{"formula": "WCr", "case": "(001)-oriented film, about 12 Å thick, with Ta for the outermost W", "xc": "MS-PBEl", "N(E) within ~0.2 eV of E_F [states/eV per atom]": 1.104}
{"formula": "Rh3Cu", "sg": "P-6m2", "case": "(11-20) surface, 8.0 Å film", "xc": "HSE12", "N(E) within ~0.2 eV of E_F [states/eV per atom]": 0.726}
{"formula": "EuPtGe", "sg": "P213", "case": "(001) surface, 6.5 Å film", "xc": "DFT-PBEsol", "N(E) within ~0.2 eV of E_F [states/eV per atom]": 2.511, "degree of spin polarisation around E_F [%]": 77.65, "largest single-site spin moment (m_max) [Bohr magnetons]": 6.784}
{"formula": "BaLa₂Pt", "sg": "R3̄m, no. 166", "case": "(112̄0) face, 6.3 Å film", "xc": "DFT-PBEsol", "N(E) within ~0.2 eV of E_F [states/eV per atom]": 1.849}
{"formula": "CaMgCu", "sg": "P-62m", "case": "(10-10) surface, 13.0 Å film", "xc": "DFT-HSE06", "remark": "doubtful", "N(E) within ~0.2 eV of E_F [states/eV per atom]": 0.537}
{"formula": "InAlAsSb", "sg": "Pmmn", "case": "(100) surface, 7.5 Å film", "xc": "DFT (LDA)", "remark": "doubtful", "N(E) within ~0.2 eV of E_F [states/eV per atom]": 0.456}
{"formula": "Pt₂GeSi₂", "sg": "P2₁/m, no. 11", "case": "(100) face, 11.9 Å film", "xc": "DFT-PBEsol", "N(E) within ~0.2 eV of E_F [states/eV per atom]": 0.428}
{"formula": "NaBa2RuO6", "sg": "Fm-3m", "case": "(110) surface, 11.6 Å film", "xc": "DFT-PBEsol", "N(E) within ~0.2 eV of E_F [states/eV per atom]": 0.528, "degree of spin polarisation around E_F [%]": 56.98, "largest single-site spin moment (m_max) [Bohr magnetons]": 0.482}
{"formula": "CaRh2Ge2", "sg": "P4/nmm", "case": "(100) surface, 6.3 Å film", "xc": "r2SCAN+SOC", "N(E) within ~0.2 eV of E_F [states/eV per atom]": 0.507}
{"formula": "VW₄Si₁₀", "sg": "Fmmm, no. 69", "case": "(010) face, 7.8 Å film", "xc": "DFT-PBEsol", "N(E) within ~0.2 eV of E_F [states/eV per atom]": 0.680}
{"formula": "Ni₂Si", "sg": "P6̄2m, no. 189", "case": "(101̄0) face, 22.1 Å film", "xc": "DFT-HSE06", "N(E) within ~0.2 eV of E_F [states/eV per atom]": 0.280}
{"formula": "CoAu2CuSn4", "sg": "P3m1", "case": "(11-20) surface, 8.2 Å film", "xc": "DFT-PBEsol", "N(E) within ~0.2 eV of E_F [states/eV per atom]": 0.647}
{"formula": "Zr₃Ir₂RhGa₃", "sg": "P6̄2m, no. 189", "case": "(101̄0) face, 6.2 Å film", "xc": "DFT-PBEsol", "N(E) within ~0.2 eV of E_F [states/eV per atom]": 1.023}
{"formula": "Ru₅Rh", "sg": "P6̄m2, no. 187", "case": "(112̄0) face, 4.0 Å film", "xc": "DFT-HSE06", "N(E) within ~0.2 eV of E_F [states/eV per atom]": 0.886}
{"formula": "Cu₂P", "case": "(111)-oriented film, about 12 Å thick, with Ir for the outermost Cu", "xc": "DFT-r2SCAN", "N(E) within ~0.2 eV of E_F [states/eV per atom]": 0.501}
{"formula": "La2InGa", "sg": "P4/mmm", "case": "(110) surface, 5.4 Å film", "xc": "DFT-r2SCAN", "remark": "doubtful", "N(E) within ~0.2 eV of E_F [states/eV per atom]": 0.717}
{"formula": "Ir₂RhAl₈", "case": "(001)-oriented film, about 11 Å thick (on the ordered crystal's own axes), with Ti for the outermost Al", "xc": "DFT-r2SCAN", "N(E) within ~0.2 eV of E_F [states/eV per atom]": 0.493, "degree of spin polarisation around E_F [%]": 35.71, "largest single-site spin moment (m_max) [Bohr magnetons]": 1.088}
{"formula": "BaPt₄Al₄", "case": "(101)-oriented film, about 8 Å thick (on the ordered crystal's own axes), with Zn for the outermost Al", "xc": "DFT-HSE06", "remark": "doubtful", "N(E) within ~0.2 eV of E_F [states/eV per atom]": 0.419}
{"formula": "Na6CdGe2", "sg": "C2/m", "case": "(010) surface, 10.4 Å film", "xc": "DFT-PBEsol", "N(E) within ~0.2 eV of E_F [states/eV per atom]": 0.217}
{"formula": "WNiSi", "sg": "Pnma, no. 62", "case": "(001) face, 13.9 Å film", "xc": "DFT-PBEsol", "N(E) within ~0.2 eV of E_F [states/eV per atom]": 0.596}
{"formula": "LuAu₃", "sg": "Pmmn, no. 59", "case": "(100) face, 9.8 Å film", "xc": "BEEF-vdW", "remark": "doubtful", "N(E) within ~0.2 eV of E_F [states/eV per atom]": 0.379}
{"formula": "PtAg₃", "sg": "R3̄m, no. 166", "case": "(112̄0) face, 7.0 Å film", "xc": "HISS", "remark": "doubtful", "N(E) within ~0.2 eV of E_F [states/eV per atom]": 0.243}
{"formula": "Ti₂Mo₅", "sg": "R3̄m, no. 166", "case": "(0001) face, 12.7 Å film", "xc": "rMS-RPBEl", "N(E) within ~0.2 eV of E_F [states/eV per atom]": 0.897}
{"formula": "Mg₄La₅Al", "sg": "P4/mmm, no. 123", "xc": "DFT-r2SCAN", "N(E) within ~0.2 eV of E_F [states/eV per atom]": 0.992}
{"formula": "FeSi2", "sg": "P4/mmm", "case": "(101) surface, 4.8 Å film", "xc": "DFT-HSE06", "N(E) within ~0.2 eV of E_F [states/eV per atom]": 0.245}
{"formula": "U₂Ir₂Sn", "sg": "P4/mbm, no. 127", "case": "(100) face, 7.6 Å film", "xc": "DFT-r2SCAN", "N(E) within ~0.2 eV of E_F [states/eV per atom]": 1.073, "degree of spin polarisation around E_F [%]": 61.07, "largest single-site spin moment (m_max) [Bohr magnetons]": 2.441}
{"formula": "PtSeTe", "sg": "P3m1, no. 156", "case": "(112̄0) face, 7.9 Å film", "xc": "DFT-PBEsol", "N(E) within ~0.2 eV of E_F [states/eV per atom]": 0.667}
{"formula": "NbVC", "sg": "Pnma, no. 62", "case": "(010) face, 8.9 Å film", "xc": "DFT-PBEsol", "N(E) within ~0.2 eV of E_F [states/eV per atom]": 0.589}
{"formula": "Ti₃In₃Al₂", "sg": "P6̄2m, no. 189", "case": "(101̄0) face, 19.2 Å film", "xc": "DFT-HSE06", "N(E) within ~0.2 eV of E_F [states/eV per atom]": 0.370}
{"formula": "Au₂AgSn₄", "sg": "R3̄m, no. 166", "case": "(101̄1) face, 11.6 Å film", "xc": "DFT-PBEsol", "N(E) within ~0.2 eV of E_F [states/eV per atom]": 0.431}
{"formula": "CaNiAsN", "sg": "P4/nmm, no. 129", "case": "(100) face, 5.5 Å film", "xc": "DFT-PBEsol", "N(E) within ~0.2 eV of E_F [states/eV per atom]": 0.374}
{"formula": "La₅NiTe₂", "sg": "Pbam, no. 55", "case": "(010) face, 18.8 Å film", "xc": "DFT (LDA)", "N(E) within ~0.2 eV of E_F [states/eV per atom]": 1.253}